amorphous InGaZnO4 with 6.9 OH/nm², band of the O-H stretch of weakly hydrogen-bonded OH bonded to Ga and In (one mode per cell) at the reacting site after the step O-Si(SiCl3)Cl2* + H2O → O-Si(SiCl3)Cl(OH)* + HCl (earlier: Si2Cl6 binds at O-H and loses Cl as HCl; SiCl3 = trichlorosilyl), 1.2 nm² cell / GGA-PBEsol (remark: not checked against measurements; one small patch, and a learned potential made the glass; another conformer than in r2SCAN+rVV10; the product may have lower forms) / IR intensity per cell with the field normal to the surface: 71 km/mol
α-cristobalite SiO2(101) with 4.9 single silanols per nm², band of the C-H stretch of CH2 bonded to C and N (the lower in wavenumber of 2 such; one mode per cell) at the reacting site after the step O-H* + SiMe3(NEt2) → O-SiMe2(NEt2)* + CH4, 1.6 nm² cell / r²SCAN+rVV10 (remark: not checked against measurements; the product may have lower forms) / IR intensity per cell with the field normal to the surface: 7.6 km/mol
clean Ir(111), band of the antisymmetric C-H stretch of CH3 bonded to C (4 modes per cell) at the reacting site before the step ZnEt* → Zn* + Et* (earlier: ZnEt2 dissociates at its bond to Et), 1.0 nm² cell / rev-vdW-DF2 (remark: not checked against measurements) / IR intensity per cell with the field normal to the surface: 21 km/mol
bare Si(001)-2×1, band of the scissor of GeH2 bonded to Ge (mixed with the scissor of GeH2 bonded to two Ge; one mode per cell) at the reacting site after the step Ge2H6(g) → Ge2H5* + H* (at the two atoms of one dimer (bare Ge and bare Ge)), 2.4 nm² cell / r²SCAN+rVV10 (remark: not checked against measurements; the product may have lower forms) / IR intensity per cell with the field normal to the surface: 0.8 km/mol
hydroxylated α-Al2O3(0001), with 15.3 bridging OH per nm², band of the bend of OH bonded to two Al and Zn (the 2nd highest in wavenumber of 3 such; one mode per cell) at the reacting site after the step O-SiMe3* + ZnEt2 → O-ZnEt* + SiMe3Et (earlier: SiMe3(NMe2) binds at O-H and loses NMe2 as HNMe2), 1.4 nm² cell / rev-vdW-DF2 (remark: not checked against measurements; the product may have lower forms) / IR intensity per cell with the field normal to the surface: 31 km/mol
β-Si3N4(0001) with 6.0 NH2/nm² and 6.0 NH/nm², band of the antisymmetric N-H stretch of hydrogen-bonded NH2 bonded to Ru and Si (one mode per cell) at the reacting site after the step Ru(chd)(CO)3 → Ru(chd)(CO)2* + CO (chd = 1,3-cyclohexadiene), 1.5 nm² cell / r²SCAN+rVV10 (remark: not checked against measurements; the product may have lower forms) / IR intensity per cell with the field normal to the surface: 0.6 km/mol
clean Ru(0001), band of the antisymmetric Ru-O stretch of O bonded to C and three Ru (mixed with the skeletal bend at Ru bonded to O and 9 Ru; 2 modes per cell) at the reacting site before the step OMe* → H2C=O* + H* (earlier: OMe is adsorbed alone), 1.0 nm² cell / GGA-PBEsol (remark: not checked against measurements) / IR intensity per cell with the field normal to the surface: 0.2 km/mol
bare GaN(10-10) surface, band of the antisymmetric Ga-N stretch of N bonded to three Ga and Mo (the 3rd highest in wavenumber of 3 such; one mode per cell) at the reacting site after the step MoO2Cl2 → MoO2Cl* + Cl*, 1.0 nm² cell / rev-vdW-DF2 (remark: not checked against measurements; the product may have lower forms) / IR intensity per cell with the field normal to the surface: 13 km/mol